Calculated properties

The (0001) surface of Sc4RhNi2 (R-3m) (7.2 Å film) was studied in LDA, where its WF equals 2.0 eV.
AgAuCl₆Cs₂(100) (I4/mmm) (10.8 Å slab) was studied in LDA (remark: doubtful: it includes the strain energy of another functional's geometry), where its surface formation energy equals 0.3 J m-2.
A neutral O interstitial in Ti3S5Te (P3m1) (36-atom cell) was studied in r2SCAN, where its DOS within ~0.4 eV of EF equals 0.331 states/eV per atom.
A neutral missing Y atom in Co₄MnY (F-43m) (pure-element reservoirs, 24-atom supercell) was studied in optPBE-vdW (remark: doubtful: it includes the strain energy of another functional's geometry), where its E_f equals 3.5 eV.